First-principles data

wet-etch step in which HCl in water breaks the Ti-O bond of the TiO2 cluster model Ti(OH)3-OTi(OH)3, with 3 extra waters treated explicitly, 1 mol L⁻¹ preassembled etchant, metal first coordinates the incoming group by ωB97M-V/SMD//B3LYP-D4 (remark: this method missed its lab check; includes the metal's uptake of water; the metal may hold too few waters; forms with a further bridge, which can be much lower, were left out) → electronic energy ΔE of the prereaction complex referenced to the free reactants -99.5 kJ/mol, electronic energy ΔE of the first TS (formation of the titanium-chlorine bond) with the isolated reactants as zero -84.4 kJ/mol, relative electronic energy of IM1 with the bond uncleaved and a new non-water group on the metal center (separated reactants as zero) -83.6 kJ/mol, Eel(TS2, H transfer) − Eel(separated reactants) -40.8 kJ/mol, ΔEel of INT2 vs. separated reactants (scissile bond intact, new non-aqua ligand on the metal) -86.2 kJ/mol, ΔE(TS3, Ti–O cleavage) relative to isolated reactants -37.6 kJ/mol
aqueous cleavage of the Ti-N bond of Ti(OH)3-NHTi(OH)3 (a cluster model of the oxidised surface of a nitride of Ti) by water (helped by NH3), 3 extra explicit H2O, [etchant] = 1 M, hydrolysis pathway by ωB97M-V/SMD//B3LYP-D4 (remark: this method missed its lab check; includes the metal's uptake of water; the metal may hold too few waters; forms with a further bridge, which can be much lower, were left out) → electronic energy ΔE of the prereaction complex referenced to the free reactants -121.3 kJ/mol, electronic energy change from isolated reactants to the transition state for titanium–nitrogen bond cleavage -81.5 kJ/mol, electronic energy of the product complex relative to the isolated reactants -171.1 kJ/mol
wet-etch step in which H3PO4 in water breaks the Y-O bond of the Y2O3 cluster model Y(OH)F(H2O)-OY(OH)2(H2O), with 3 extra explicit water molecules and 1 M etchant, route where the new group first attaches to the metal by ωB97M-V/SMD//B3LYP-D4 (remark: this method missed its lab check; includes the metal's uptake of water; the metal may hold too few waters; forms with a further bridge, which can be much lower, were left out) → electronic energy ΔE of the prereaction complex referenced to the free reactants -219.9 kJ/mol, electronic energy ΔE of the first TS (formation of the yttrium-oxygen bond) with the isolated reactants as zero -214.3 kJ/mol, relative electronic energy of IM1 with the bond uncleaved and a new non-water group on the metal center (separated reactants as zero) -255.3 kJ/mol, ΔE‡_elec (separated reactants → TS2, Y–O bond formation) -249.8 kJ/mol, ΔEel of INT2 vs. separated reactants (scissile bond intact, new non-aqua ligand on the metal) -275.9 kJ/mol, ΔE(TS3, H transfer) relative to isolated reactants -249.0 kJ/mol
the aqueous cleavage of the Si-O bond of Si(CH3)3-OSi(OH)3 (a cluster model of a silylated oxide or low-k film) by HF2⁻ with NH4⁺, 3 further explicit waters, etchant at 1 mol/L, its parts already together, direct path with no adduct by ωB97M-V/SMD//B3LYP-D4 (remark: this method missed its lab check) → electronic energy ΔE of the prereaction complex referenced to the free reactants -52.9 kJ/mol, electronic energy of the transition state relative to the separated reactants (Si-F forms, Si-O breaks and H transfer) 29.3 kJ/mol, electronic energy of the product complex relative to the isolated reactants -53.2 kJ/mol
aqueous cleavage of the Si-O bond of SiF-O at a corner of the cage Si4O6, whose other corners bear H (a cluster model of SiO2) by HF2⁻, 3 extra explicit H2O, [etchant] = 1 M, associative pathway by ωB97M-V/SMD//B3LYP-D4 (remark: this method missed its lab check) → electronic energy ΔE of the prereaction complex referenced to the free reactants -26.2 kJ/mol, electronic energy ΔE of the first TS (formation of the silicon-fluorine bond) with the isolated reactants as zero -26.8 kJ/mol, electronic energy change from the separated reactants to the first intermediate (adduct) -79.3 kJ/mol, electronic energy of the second transition state relative to the separated reactants (Si-F forms and H transfer) -68.8 kJ/mol, electronic energy change on forming the second intermediate (an adduct) from the isolated reactants -109.6 kJ/mol, Eel(TS3, Si–O breaking and H transfer) − Eel(separated reactants) -108.9 kJ/mol
aqueous cleavage of the Hf-O bond of Hf(OH)3-OAl(OH)2(H2O) (a cluster model of doped or mixed HfO2) by H3PO4, with 3 extra explicit water molecules and 1 M etchant, route where the new group first attaches to the metal by ωB97M-V/SMD//B3LYP-D4 (remark: this method missed its lab check; includes the metal's uptake of water; the metal may hold too few waters; forms with a further bridge, which can be much lower, were left out) → electronic energy ΔE of the prereaction complex referenced to the free reactants -132.1 kJ/mol, relative electronic energy of IM1 with the bond uncleaved and a new non-water group on the metal center (separated reactants as zero) -157.3 kJ/mol, Eel(TS2, H transfer) − Eel(separated reactants) -139.2 kJ/mol, ΔEel of INT2 vs. separated reactants (scissile bond intact, new non-aqua ligand on the metal) -205.6 kJ/mol, ΔE(TS3, Hf–O cleavage) relative to isolated reactants -131.4 kJ/mol, electronic energy of the product complex relative to the isolated reactants -145.1 kJ/mol
wet-etch step in which HF in water breaks the Y-O bond of the Y2O3 cluster model YCl2(H2O)-OY(OH)2(H2O), with 3 extra explicit water molecules and 1 M etchant, route where the new group first attaches to the metal by ωB97M-V/SMD//B3LYP-D4 (remark: this method missed its lab check; includes the metal's uptake of water; the metal may hold too few waters; forms with a further bridge, which can be much lower, were left out) → electronic energy ΔE of the prereaction complex referenced to the free reactants -193.4 kJ/mol, electronic energy ΔE of the first TS (formation of the yttrium-fluorine bond) with the isolated reactants as zero -180.3 kJ/mol, relative electronic energy of IM1 with the bond uncleaved and a new non-water group on the metal center (separated reactants as zero) -212.3 kJ/mol, electronic energy of TS2 (2 H transfers) relative to the separated reactants -161.2 kJ/mol, ΔEel of INT2 vs. separated reactants (scissile bond intact, new non-aqua ligand on the metal) -177.6 kJ/mol, ΔE(TS3, Y–O cleavage) relative to isolated reactants -166.2 kJ/mol
aqueous oxidation of the Si-Si bond of SiH(GeH3)2-SiH3 (a cluster model of SiGe) by peracetic acid, one-step oxidation pathway at c_etchant = 1 M, model with 3 additional explicit H₂O by ωB97M-V/SMD//B3LYP-D4 (remark: this method missed its lab check) → electronic energy ΔE of the prereaction complex referenced to the free reactants -32.0 kJ/mol, electronic energy of the transition state relative to the separated reactants (2 Si-O bonds form, Si-Si breaks, O-O breaks and 2 H transfers) 57.8 kJ/mol, electronic energy of the product complex relative to the isolated reactants -524.7 kJ/mol